Computed values

r2SCAN predicts that LaGa6Al in P4/mmm, tetragonal (+3% uniaxial strain along [110]) has a mean density of states in a window of roughly ±0.2 eV centred on EF of 0.350 states/eV per atom and a uniaxial stress (tension positive) of 0.695 GPa.

EV93 gives RaCr2Bi2 in I4/mmm, tetragonal (+1% biaxial strain in the (110) plane) a mean density of states in a window of roughly ±0.2 eV centred on EF of 0.585 states/eV per atom and a largest local magnetic moment (spin contribution) of 3.573 Bohr magnetons.